Computed values

* melt-quenched amorphous InGaZnO4 (quench rate 270 K/ps), O atom (bonded to 3 In and 1 Ga; 3.06 Å from the defect) at an O vacancy holding two H (charge +2; as one H on metal and a hydroxyl; the missing O was bonded to 2 In, 1 Ga and 1 Zn; nearest metals Ga at 1.7 Å, Zn at 2.2 Å, In at 2.3 Å, In at 2.3 Å and In at 3.7 Å): r2SCAN meta-GGA (remark: such values missed their lab check; a learned potential made the glass) ¹⁷O quadrupolar coupling constant C_Q 2.28 MHz, quadrupolar asymmetry parameter ηQ 0.67